DFT results

- scheelite-type SrMoO4, (114) slab: DFT-r2SCAN surface energy 0.63 J/m²
- CuVO3 (C2/c): r2SCAN+rVV10 energy of formation -1.91 eV per atom
- Sm2O2Se (P-3m1, #164): a photovoltaic cell's simulation (drift-diffusion, with HSE06's gap and AMSET on r2SCAN's bands) cell efficiency under the laser at 405 nm 0.00 %
- Sc4GeS2 (Cmcm, #63): DFT-r2SCAN volume 19.4 Å³ per atom
- Hf2Zr2O (P-3): DFT-r2SCAN energy of formation -1.21 eV per atom
- YInS3 (P21/m): r2SCANh calculated least direct gap 3.07 eV, calculated band gap with spin-orbit coupling 3.04 eV, density 3.59 g/cm³, energy above competing phases 50 meV/atom
- Ca3Cd (Pnma, #62), no spin: DFT-r2SCAN volume 36.5 Å³ per atom
- NaZnAs (P4/nmm, #129): r2SCAN+rVV10 energy of formation -0.53 eV per atom
- HfCu4Si2 (P42/mnm, #136), (111) slab: DFT-r2SCAN work function 4.12 eV
- trigonal GeSb4Te7: DFT-HSE06 calculated least direct gap 0.54 eV
- Cs3OBr (Pm-3m, #221): DFT-HSE06 calculated band gap 1.46 eV
- Mg2SeS (R-3m): DFT-r2SCAN net moment 0.00 μB per atom
- Ba3PbF8 (I4/mmm): DFT-r2SCAN electronic permittivity by r2SCAN 2.47
- SrZrO3 (Pnma, #62): DFT-HSE06 net moment 0.00 μB per atom
- CuMnTeO6 (P42nm, #102): DFT-r2SCAN largest atomic moment 2.73 μB, magnetisation 0.25 T, lead of parallel spins over the best other order -49 meV per magnetic atom
- Ba6Sc2Ga4O15 (P2/c, #13): DD-r2SCANH with spin-orbit coupling calculated band gap 6.26 eV
- CaCl2 (Pbcn): DFT-HSE06 calculated band gap 7.11 eV [experiment: CaCl2 (Pnnm): band gap 10.5 eV (single crystal, XPS and quantum yield)]
- C7H2N2S2F3 (P-1, #2), gap: HSE06, wavelength: 589, thickness: 500: r2SCAN with independent particles and HSE06's gap, at long wavelengths long-wave refractive index by independent particles 2.07, long-wave birefringence by independent particles 0.135
- BaMg4Si3 (P4/mmm, #123): DFT-r2SCAN density 2.89 g/cm³, energy above competing phases -10 meV/atom, states at Fermi level 0.11 per eV per atom
- SeI3 (C2/m, #12): optB86b-vdW energy of formation 0.00 eV per atom
- Mg2MnGa3 (Cmcm, #63): DFT-r2SCAN volume 16.9 Å³ per atom
- AlSI (P21/m, #11), (001) slab: DFT-r2SCAN surface energy 0.02 J/m²
- ordered GeSe0.5S0.5 (P-1, #2), light: sun, lifetime: 1, gap: HSE06, bands: semilocal: a photovoltaic cell's simulation (drift-diffusion, with HSE06's gap and AMSET on r2SCAN's bands) cell efficiency in sunlight 11.3 %, open-circuit voltage in sunlight 0.78 V, short-circuit current per watt in sunlight 187 mA/W, fill factor in sunlight 77 %
- NbMo (Pm-3m, #221), double counting: fixed, kelvin: 600: PBEsol+DMFT at 600 K with a fixed double counting magnetic ions' share of the states at the poorer edge of the gap by DMFT, taken as 0 if there is no gap or a wide band sets it 0.00 %